Simulation summary

InGaZnO4 (amorphous, low density, 5.24 g/cm³), In atom (bonded to 5 O; 3.30 Å from the defect) at interstitial H (charge -1; as H on metal; nearest metals In at 1.8 Å, In at 2.8 Å, Ga at 3.0 Å, Zn at 3.2 Å and In at 3.3 Å) | LAK on r2SCAN geometries (remark: such values missed their lab check, which had only other elements; a learned potential made the glass; usually not the lowest form at this charge; includes a lasting rearrangement of the glass) | C_Q (e²qQ/h) of ¹¹⁵In: -143 MHz